a-InGaZnO₄ surface at a coverage of 6.9 OH/nm², band of the bend of OH bonded to Al and In (the higher in wavenumber of 2 such; one mode per cell) at the reacting site after the step O-AlCl2* + H2O → O-AlCl(OH)* + HCl (earlier: AlCl3 monomer binds at O-H and loses Cl as HCl), lateral cell size 1.2 nm²
functional: r2SCAN+rVV10
remark: not checked against measurements; one small patch, and a learned potential made the glass; noisy force constants; the product may have lower forms
IR band intensity per simulation cell (electric field along the surface normal): 6.0 km/mol